r²SCAN+rVV10 run on TiVO4 (space group #11), (010) surface plane finished: surface energy γ = 0.95 J/m^2
DFT (r2SCAN) run on Zr4Mn3Fe3Si2 (space group #187), (20-23) surface plane finished: surface energy γ = 2.21 J/m^2
DFT (r2SCAN) run on HfTi3O8 (space group #4), (102) surface plane finished: surface energy γ = 0.87 J/m^2
DFT (r2SCAN) run on hexagonal RhB, (10-13) surface plane finished: surface energy γ = 2.15 J/m^2
DFT (r2SCAN) run on PdHf15O32 (space group #5), (100) surface plane finished: surface energy γ = 1.99 J/m^2
DFT (r2SCAN) run on Li2CuAl4Si2 (space group #139), (001) surface plane finished: surface energy γ = 0.40 J/m^2
DFT (r2SCAN) run on Mn3(AsO4)2 (space group P4332), (210) surface (remark: may be polar) finished: surface energy γ = 0.68 J/m^2
DFT (r2SCAN) run on LiFeO2 (space group #12), (101) surface plane finished: surface energy γ = 1.03 J/m^2
DFT (r2SCAN) run on MnNi3Al4 (space group P4/mmm), (110) surface finished: surface energy γ = 1.74 J/m^2
DFT (r2SCAN) run on CoFe5N6 (space group #5), (100) surface plane finished: surface energy γ = 1.57 J/m^2
DFT (r2SCAN) run on KSn2I4Br (space group #140), (101) surface plane finished: surface energy γ = 0.08 J/m^2
DFT (r2SCAN) run on Cu2Al (space group P6122), (11-20) surface finished: surface energy γ = 1.40 J/m^2
DFT (r2SCAN) run on FeGa5 (space group #140), (110) surface plane finished: surface energy γ = 0.84 J/m^2
DFT (r2SCAN) run on Ba16W7ReO39N (space group #8), (001) surface plane finished: surface energy γ = 0.52 J/m^2
DFT (r2SCAN) run on Ca3NTe (space group #221), (310) surface plane finished: surface energy γ = 0.36 J/m^2
DFT (r2SCAN) run on Ir10Be3Ga7 (space group #99), (100) surface plane finished: surface energy γ = 1.94 J/m^2
DFT (r2SCAN) run on Cd3Sb2O6 (space group Pbam), (121) surface (remark: perhaps lowered by a distortion) finished: surface energy γ = 0.46 J/m^2
DFT (r2SCAN) run on C40 TaSi2, (21-31) surface plane finished: surface energy γ = 2.28 J/m^2
DFT (r2SCAN) run on Sm2BiSb (space group #166), (10-14) surface plane finished: surface energy γ = 0.57 J/m^2
r²SCAN+rVV10 run on KNb2W13Bi2 (space group #129), (001) surface plane finished: surface energy γ = 0.24 J/m^2
DFT (r2SCAN) run on Ca2AgO2Cl (space group R-3m), (0001) surface, another cut (remark: may be polar) finished: surface energy γ = 1.88 J/m^2
r²SCAN+rVV10 run on SiB6CP6 (space group #160), (10-11) surface plane (remark: may be polar) finished: surface energy γ = 2.62 J/m^2
r²SCAN+rVV10 run on Rh2Bi (space group #194), (0001) surface plane finished: surface energy γ = 1.24 J/m^2
DFT (r2SCAN) run on Ba3AgIO7 (space group Cmcm), (130) surface finished: surface energy γ = 0.57 J/m^2